Calculated properties

- Ga2AlAsSb2 in C2, Te substituting for Sb (next to 4 Ga), 1 in 10: DFT-PBE (remark: doubtful: it relaxed to a cell whose proportions differ from the given one's by over 8%) calculated energy gap between occupied and unoccupied states 0.000 eV
- trigonal Cd3SSeTe in #156, Bi incorporated on the Te sublattice (Bi_Te), at a (0001) biaxial strain of -1.5% (ordered structure's axes), site fraction 1/4: DFT (LDA) (remark: doubtful: the moment doesn't fit the electron count, so bands are partly filled on this k-mesh) calculated energy gap between occupied and unoccupied states 0.000 eV
- trigonal In2GaP3 in #156, Pb incorporated on the Ga sublattice (Pb_Ga) (site 1 of 2), site fraction 1/6: vdW-DF-cx calculated energy gap between occupied and unoccupied states 0.000 eV
- monoclinic SnGeSiN4 in #6, Ga incorporated on the Sn sublattice (Ga_Sn) (site 1 of 2), site fraction 1/4: DFT-PBE calculated energy gap between occupied and unoccupied states 0.000 eV